DFT results

- amorphous porous organosilicate (SiCOH) with a 2:3 molar ratio of methyl groups to silicon (Si27C18O45H54 structural model), one H2O molecule, most favorable site in one cell, center to nearest glass atom 2.34 Å before insertion, shortest contact after insertion 1.99 Å for H–O, no thermal motion: r2SCAN+rVV10 (remark: the glass is a bond-switching model) molecular Bader charge -0.03 e, largest bond distance within the molecule 0.970 Å, max. atomic displ. (host atoms) 0.24 Å, energy cost of deforming the glass 0.04 eV
- amorphous SiO2 with one OH group to six Si (modelled as Si36O75H6), one H2O molecule, at one cell's lowest site, centred 1.99 Å from the nearest atom of the undisturbed glass, closest contact O to H 1.74 Å, at rest: r2SCAN+rVV10 (remark: the glass is a bond-switching model) molecular Bader charge 0.01 e, largest bond distance within the molecule 0.978 Å, max. atomic displ. (host atoms) 0.42 Å, energy cost of deforming the glass 0.21 eV
- a-SiCN:H with 21 at.% H (modeled as Si46N32C26H28), one N2 molecule, at one cell's bottleneck, in a ring of 11 Si, 5 C and 6 N atoms, centred 1.77 Å from the nearest atom of the undisturbed glass, closest contact N to H 2.08 Å, at the transition state: r2SCAN+rVV10 (remark: the glass is a bond-switching model; for the intact gas, which may also react with the glass; the top is approximate, as no saddle converged) molecular Bader charge -0.05 e, bond distance within the molecule 1.112 Å, max. atomic displ. (host atoms) 0.62 Å, energy cost of deforming the glass 0.36 eV
- organosilicate glass (SiCOH) with CH2 as a quarter of its bridges (modelled as Si32C16O48H32), one CO molecule, at one cell's lowest site, centred 2.88 Å from the nearest atom of the undisturbed glass, closest contact O to H 2.58 Å, at rest: r2SCAN+rVV10 (remark: the glass is a bond-switching model) molecular Bader charge -0.01 e, bond distance within the molecule 1.136 Å, max. atomic displ. (host atoms) 0.12 Å, energy cost of deforming the glass 0.01 eV
- low-density a-SiO2, one CO2 molecule, at one cell's bottleneck, in a ring of 12 Si and 12 O atoms, centred 2.91 Å from the nearest atom of the undisturbed glass, closest contact O to O 2.93 Å, at the transition state: r2SCAN+rVV10 (remark: the glass is a bond-switching model; one of the path's saddles is unconfirmed, so the barrier may be too low; the top is approximate, as no saddle converged) molecular Bader charge -0.02 e, largest bond distance within the molecule 1.169 Å, max. atomic displ. (host atoms) 0.43 Å, energy cost of deforming the glass 0.01 eV
- amorphous Ta2O5, one H2O molecule, at one cell's lowest site, centred 2.08 Å from the nearest atom of the undisturbed glass, closest contact H to O 1.52 Å, at rest: r2SCAN+rVV10 (remark: a learned potential made the glass; for the intact gas, which may also react with the glass) molecular Bader charge 0.05 e, largest bond distance within the molecule 1.023 Å, max. atomic displ. (host atoms) 0.58 Å, energy cost of deforming the glass 0.89 eV
- a-SiCN:H with 39 at.% H (modeled as Si36N22C28H54), one CO2 molecule, most favorable site in one cell, center to nearest glass atom 2.84 Å before insertion, shortest contact after insertion 2.66 Å for O–H, no thermal motion: r2SCAN+rVV10 (remark: the glass is a bond-switching model; for the intact gas, which may also react with the glass) molecular Bader charge -0.03 e, largest bond distance within the molecule 1.170 Å, max. atomic displ. (host atoms) 0.08 Å, energy cost of deforming the glass 0.00 eV
- silicon oxycarbide (amorphous, 9 at% C, 0 at% H, model formula Si42C10O64), one CO molecule, at one cell's bottleneck, in a ring of 6 Si, 1 C and 5 O atoms, centred 1.78 Å from the nearest atom of the undisturbed glass, closest contact C to O 2.30 Å, at the transition state: r2SCAN+rVV10 (remark: the glass is a bond-switching model; for the intact gas, which may also react with the glass) molecular Bader charge -0.08 e, bond distance within the molecule 1.148 Å, max. atomic displ. (host atoms) 0.64 Å, energy cost of deforming the glass 0.96 eV
- amorphous Si4O5N2, one NH3 molecule, at one cell's bottleneck, in a ring of 7 Si, 3 N and 4 O atoms, centred 2.03 Å from the nearest atom of the undisturbed glass, closest contact H to O 1.94 Å, at the transition state: r2SCAN+rVV10 (remark: a learned potential made the glass; a lower path may be missing) molecular Bader charge 0.05 e, largest bond distance within the molecule 1.008 Å, max. atomic displ. (host atoms) 0.44 Å, energy cost of deforming the glass 0.98 eV
- silicon (amorphous, hydrogenated, 10 at.% H, cell formula H12Si108), one NH3 molecule, guest stationary in the most stable position of one cell, its centre 2.73 Å from the nearest atom of the empty glass, nearest guest–host pair H–H at 1.85 Å: r2SCAN+rVV10 (remark: a learned potential made the glass; bonds of the glass change) molecular Bader charge -0.03 e, largest bond distance within the molecule 1.031 Å, max. atomic displ. (host atoms) 0.76 Å, energy cost of deforming the glass 0.53 eV
- fluorosilicate glass (SiOF) with 7% F (modelled as Si36F8O68), one H2O molecule, at one cell's bottleneck, in a ring of 7 Si and 7 O atoms, centred 2.08 Å from the nearest atom of the undisturbed glass, closest contact H to O 2.17 Å, at the transition state: r2SCAN+rVV10 (remark: the glass is a bond-switching model; one of the path's saddles is unconfirmed, so the barrier may be too low) molecular Bader charge 0.00 e, largest bond distance within the molecule 0.968 Å, max. atomic displ. (host atoms) 0.65 Å, energy cost of deforming the glass 0.35 eV
- a-SiC:H with 42 at.% H (modeled as Si40C44H60), one CO molecule, guest at the saddle point, in the migration bottleneck of one glass model, centred 1.62 Å from the nearest atom before gas insertion, tightest contact O to H 2.02 Å: r2SCAN+rVV10 (remark: the glass is a bond-switching model; for the intact gas, which may also react with the glass) molecular Bader charge -0.10 e, bond distance within the molecule 1.143 Å, max. atomic displ. (host atoms) 1.02 Å, energy cost of deforming the glass 0.43 eV
- organosilicate glass (SiCOH) with CH3/Si = 1/3 (Si30C10O55H30 model), one HF molecule, most favorable site in one cell, center to nearest glass atom 2.65 Å before insertion, shortest contact after insertion 1.70 Å for H–O, no thermal motion: r2SCAN+rVV10 (remark: the glass is a bond-switching model) molecular Bader charge -0.04 e, bond distance within the molecule 0.952 Å, max. atomic displ. (host atoms) 0.23 Å, energy cost of deforming the glass 0.05 eV
- amorphous SiBCN with 8 at.% H (Si28B24N54C8H10 model), one H2 molecule, transition state at the bottleneck of one cell, ring of 5 Si, 2 B and 7 N atoms, centered 1.68 Å from the nearest atom of the unperturbed glass, shortest contact H–H 1.81 Å: r2SCAN+rVV10 (remark: the glass is a bond-switching model; for the intact gas, which may also react with the glass) molecular Bader charge -0.01 e, bond distance within the molecule 0.740 Å, max. atomic displ. (host atoms) 0.24 Å, energy cost of deforming the glass 0.06 eV